Simulation summary

Formula & Case & Functional & Remark & Result \\
\hline
aqueous-phase scission of the silicon–germanium bond in SiH$_{2}$(GeH$_{3}$)-GeH$_{3}$ (a molecular model for SiGe) by H$_{3}$PO$_{4}$ & reactants plus 3 explicit H2O, etchant conc. 1 M, direct non-adduct route & ωB97M-V/SMD//B3LYP-D4 & this method missed its lab check; ωB97M-V's barriers for Ge and SiGe are far above those from measured etch rates & Δ‡G at 25 °C (greatest increase from the reactants or any preceding local minimum) 114.2 kJ mol⁻¹; log10(k$_{Eyring}$/s⁻¹) per bond at 25 °C with 1 mol/L etchant -7.2; log10 k$_{Eyring}$ (second order, per bond, k in L mol⁻¹ s⁻¹, dilute limit, 25 °C) -7.2 \\
a-Al$_{2}$O$_{3}$ (7.2 OH/nm²) & surface O atom (bonded to H and Al, and to Nb of the adsorbate; 0.5 Å below the adsorbate-free surface's top heavy atom) beside intact adsorbed NbCl5, coverage = 0.90/nm2 & HSE06 ΔSCF on r²SCAN+rVV10 geometries & its lab check passed, but had no case like this; one small patch, and a learned potential made the glass; the surface is metastable, as it has a lower form & O 1s XPS peak position on a binding-energy scale zeroed at the adsorbate-free surface's vacuum level and calibrated with one measured line 537.39 eV; ΔBE(O 1s) vs. the substrate peak 1.40 eV \\
amorphous HfO2 with 6.7 OH per nm² & reaction O-[C5H13O2Si]* + Hf(MeCp)2Me(OMe) → O-Hf(MeCp)2(OMe)* + [C5H13O2Si]Me* (Hf(MeCp)2Me(OMe) = methoxo(methyl)bis(methylcyclopentadienyl)hafnium) at a full inhibitor layer of trimethoxy(propyl)silane (bound by Si(nPr)(OMe)3 + H* → SiC5H13O2* + CH4O; 2.5 per nm²), less one molecule per cell,, 1.19 nm² cell, gas at 10 Pa & transition-state theory on rev-vdW-DF2//r²SCAN+rVV10 & not checked against measurements; a spectator ligand has slipped on or left its metal; an unconfirmed saddle; one patch of a glass that a learned potential made; with estimated vibrations & log10 of the forward rate constant from the adsorbed state (s⁻¹) at 250 °C -10.6 \\
β-Si$_{3}$N$_{4}$ (0001) with surface densities of 6.0 nm⁻² for NH$_{2}$ and 6.0 nm⁻² for NH & adsorbed product of the step N-SiCl3* + H → N-SiCl2* + HCl (earlier: SiCl4 binds at N-H and loses Cl as HCl), coverage = 0.67/nm2 & r²SCAN on r²SCAN+rVV10 geometries & the product may have lower forms & ΔVL on adsorption with respect to the adsorbate-free substrate 0.67 eV \\
perovskite CaTiO3 with 4 Y for Ca and 4 Al for Ti in 8 formula units & one quasi-random cell, stress-free, space group P1, pseudocubic axes a ≤ b ≤ c, single domain at 0 K and fixed strain & PBEsol & the same calculation in r2SCAN+rVV10 missed its lab check; the perovskite cell's tilts and polarity may come from its cation order; the cell is polar, so this may be a frozen ferroelectric's response; r2SCAN+rVV10 overestimates undoped CaTiO3's permittivity & dielectric constant along a between fields of ±1 MV/cm 38.8; ΔP$_{a}$ at E = 1 MV/cm (stiffer polarity) 3.32 μC/cm²; energy stored per unit volume at 1 MV/cm along a, in the less easily polarised sense 1.64 J/cm³; induced polarization along the a axis at 1 MV/cm for the softer field polarity 3.37 μC/cm²; volumetric energy density on charging to 1 MV cm⁻¹ in the dielectrically softer sense along a 1.67 J/cm³ \\
AlCl3 on hydroxylated wurtzite-phase ZnO(0001) carrying 5.6 μ-OH groups per nm² & molecular adsorption, coverage 0.92 nm⁻² & RPA+rSE@PBEsol//r²SCAN+rVV10 & not checked against measurements; partly dissociated, with a bond stretched by over 18%; the slab has an unscreened polarization field; counts from the monomer, though the vapour can be largely dimers; at best metastable, as a reacted form is lower in r2SCAN+rVV10; a bond of the surface opens & E$_{ad}$ (negative values indicate attraction to the surface) -3.62 eV \\
solid Ti(C18H15As)Cl4 (C18H15As has SMILES c1ccc([As](c2ccccc2)c2ccccc2)cc1) & molecular crystal, space group P21/c, Z = 4 in the primitive cell & PBE0-D4//rev-vdW-DF2 & the same calculation in rev-vdW-DF2 missed its lab check on differences between like compounds & ΔE$_{sub}$ (static, no vibrations) 148.3 kJ mol⁻¹; sublimation enthalpy at 298 K from the static energy with a −2RT correction 143.3 kJ mol⁻¹; D4 dispersion correction to the static sublimation energy 158.7 kJ mol⁻¹ \\
amorphous In-Zn oxide (In:Zn = 1:1) & In atom (neighbours O at 2.13, 2.17, 2.18, 2.20, 2.21 and 2.58 Å; nearest metal Zn at 2.97 Å; 4.7 Å from the defect) at an O vacancy (charge +1; the missing O was bonded to 1 In and 2 Zn; nearest metals Zn at 1.7 Å, Zn at 1.9 Å, In at 2.1 Å, Zn at 3.4 Å and Zn at 3.5 Å) & LAK on r²SCAN geometries & a learned potential made the glass; this form is never the stable one in HSE06 & s-orbital spin population in the atom's PAW sphere 0.001 electrons; p-orbital spin population in the atom's PAW sphere 0.000 electrons; local d spin magnetization in the PAW sphere 0.000 electrons \\
the fcc Cu(111) / Y-terminated C15 Al2Y(111) junction & listed from the bottom up, matched at 19:4 surface cells, strained by up to 0.4%, each crystal's close-packed rows turned from the last one's by 23° & r2SCAN & an idealized interface & vertical spacing between the top Cu plane and the bottom Al$_{2}$Y plane 1.10 Å; shortest cross-interface Cu-Al distance, bottom Cu to top Al$_{2}$Y 2.47 Å; shortest cross-interface Cu-Y distance, bottom Cu to top Al$_{2}$Y 2.84 Å \\
non-crystalline Al$_{2}$SiO$_{5}$ & reaction Al-O + HF → Al-F + H-O of one molecule with one Al-O bond, post-reaction configuration for one typical 1.75 Å bond, original first shell of the attacked Al: 4 O, of the leaving O: 3 Al at 93° and 146° to the bond & r²SCAN+rVV10 & a learned potential made the glass; other bonds change too & q$_{Bader}$(attacked Al) 2.50 e; Bader charge on the leaving O atom -1.51 e; Bader charge q of the F from the incoming molecule -0.89 e; QTAIM charge of the transferred H atom 0.66 e \\
perovskite SrHfO3 & (111) film at 0% biaxial strain, space group Pnma, pseudocubic axes a ≤ b ≤ c & PBEsol on r²SCAN+rVV10 geometries & not checked against measurements & a-axis Born effective charge averaged over the Sr atoms 2.47 e; average Z*$_{bb}$(Sr) 2.53 e; site-averaged BEC of Sr along c 2.53 e; a-axis Born effective charge averaged over the Hf atoms 5.73 e; average Z*$_{bb}$(Hf) 5.71 e; site-averaged BEC of Hf along c 5.71 e \\
the hcp Ru(0001) / 7.2 N atoms per nm² / CsCl-type RuAl(110) junction & listed from the bottom up, matched at 15:8 surface cells, strained by up to 2%, close-packed rows parallel & r²SCAN + Landauer transport & this method missed its lab check on sharp joins of pure metals; an idealized interface; it has moments that may be an artifact; a lower structure may exist & resistance–area product (RA) 1.67 fΩ m²; 1 − T̄ for electrons incident from the lower Ru (T̄ = mean transmission probability) 74.3 %; mean electron reflection probability for incidence from the upper RuAl 68.3 %; Landauer G/A 0.4282 ×10¹⁵ S/m² \\
gaseous MoH5⁻ & triplet, anion of: molybdenum pentahydride & B2GP-PLYP-D3(BJ)//ωB97X-D3(BJ) & the singlet is spin-contaminated, so the true gap is probably about twice this & ΔE$_{elec}$(singlet − triplet) 0.30 eV \\
*CHC(O)CHO → *CHC(O)CO + *H over Cu(111) & - & optB88-vdW//rev-vdW-DF2 & not checked against measurements & energy change of the surface reaction, each species adsorbed on its own 0.65 eV \\
gaseous Fe(PH3)(CO)4 & from the crystal with space group Cc, 2 formula units per primitive cell & rev-vdW-DF2 & - & dipole moment 4.02 D; lowest harmonic wavenumber 33 cm^-1; Fe-C bond length (avg.) 1.779 Å; Fe-P bond length (avg.) 2.199 Å \\
the gas-phase ligand exchange WOCl4 + Si2H6 → WH(O)Cl3 + SiH3SiH2Cl & - & transition-state theory with Eckart tunneling on ωB97M-V//ωB97X-D3(BJ) & not checked against measurements; part of the path wasn't followed, so the barrier may be higher & log10 of the reaction efficiency k/k$_{coll}$ at 100 °C in the high-pressure limit -15.6; log10 of the reaction efficiency k/k$_{coll}$ at 200 °C in the high-pressure limit -13.4; log10 of the reaction efficiency k/k$_{coll}$ at 300 °C in the high-pressure limit -12.0; log10 of the reaction efficiency k/k$_{coll}$ at 400 °C in the high-pressure limit -10.9 \\